Computed values

TiHfSbAs (P-3m1)
functional: DFT (r2SCAN)
density of states at the Fermi energy: 0.32 per eV per atom

Pd2Nb (I4/mmm)
functional: DFT (r2SCAN)
avg. Im ε_inter for λ from 800 to 2500 nm: 18

CrKO2 (P63/mmc)
functional: r²SCAN+U
paramagnetic Curie temperature θp: -21 K
experiment: CrKO2 (R-3m): Curie-Weiss temperature -160 K

Ni2CuSeS2 (Cmc21)
functional: DFT (r2SCAN)
free-carrier plasma frequency: 1.98 eV
vF,rms: 2.05 ×10⁵ m/s
figure of merit ρ0λ: 28.5 ×10⁻¹⁶ Ω m²
smallest principal plasma frequency: 1.15 eV
maximum Drude plasma frequency: 2.99 eV
resistivity scaling figure of merit ρλ for the best axis: 13.8 ×10⁻¹⁶ Ω m²